Computed values

We ran r2SCAN, at 300 K with vibrations on HgMgSi2As4 (#82) and found that its r2SCAN volume at 300 K including vibrational effects is 23.85 Å³ per atom.
We ran Boltzmann equation in r2SCAN, with Ti's mass set to 118.7 on benitoite (TiBaSi3O9) (temperature: 300, mass of: Ti, mass: 118.7) and found that its orientation-averaged phonon thermal conductivity at 300 K from the Boltzmann transport equation using r²SCAN and a modified mass for one element is 2.74 W m-1 K-1, its r2SCAN Boltzmann-transport lattice thermal conductivity κ_l along the best-conducting direction at 300 K after mass substitution on one element is 3.66 W m-1 K-1, its minimum over directions of the lattice thermal conductivity κ_l at 300 K from r2SCAN Boltzmann transport with mass substitution on one element is 2.28 W m-1 K-1, its ratio of maximum to minimum directional lattice thermal conductivity at 300 K from the Boltzmann transport equation with r2SCAN and an altered atomic mass for one element is 1.60, its isotopically pure average lattice thermal conductivity at 300 K (r2SCAN, BTE, one element's mass changed) is 2.77 W m-1 K-1 and its average phonon linewidth-to-frequency ratio at 300 K from the r2SCAN Boltzmann transport equation with the mass of one element modified is 2.00 %.
We ran PBEsol on NiScBC (#129) and found that its volume is 10.4 Å³ per atom.
We ran r²SCAN on Mg2SrP2 (#164) and found that its calculated density is 2.84 g/cm3, its energy relative to the most stable decomposition products is -126 meV/atom and its cohesive energy is 3.56 eV per atom.
We ran HSE06 with spin-orbit coupling where it matters, averaged at 300 K, over all directions on In3ScS6 (#146) and found that its HSE06 mean hole effective mass m_h* is 1.23 mₑ.
We ran r2SCAN+rVV10 on NaH3Se2O6 (P21/c) and found that its shear elastic modulus is 15 GPa and its Young modulus is 38 GPa.
We ran r2SCAN+rVV10 with the gap of HSE06, with independent particles on GaAs and found that its max. principal optical refractive index extrapolated to zero photon energy is 3.26 and its Wemple–DiDomenico oscillator energy is 4.0 eV.
When the (30-1) facet of Sc6AsS3 (#11) is calculated with r²SCAN, the γ_surf is 1.02 J m-2.
When KY2CuS4 (Cmcm) is calculated with r²SCAN, the formation energy per atom is -1.93 eV per atom.
We ran HSE06 on B1 MnO (temperature: 300) (remark: without scattering by spins) and found that its κ_ph at 300 K along the most thermally conductive direction, from the BTE at the HSE06 level is 12.81 W m-1 K-1, its Tr(κ_L)/3 of the isotope-pure crystal at 300 K from the phonon Boltzmann equation with HSE06 is 12.82 W m-1 K-1, its BTE-calculated a-axis lattice thermal conductivity κ_L at T = 300 K at the HSE06 level is 12.81 W m-1 K-1, its HSE06 phonon thermal conductivity in the b direction at 300 K from Boltzmann transport theory is 12.81 W m-1 K-1 and its lattice part of the thermal conductivity parallel to c at 300 K (Boltzmann transport theory, HSE06 hybrid DFT) is 12.81 W m-1 K-1. In the lab, it shows a thermal conductivity of 11.8 W/(m K) (manganosite, 298 K).
When Rb2TeS4 (#14) is calculated with HSE06, the net spin moment is 0.00 μ_B/atom.
When Zn4Te3S (#31) is calculated with r²SCAN (remark: without LO-TO splitting), the top zone-centre optical mode is 290 cm⁻¹.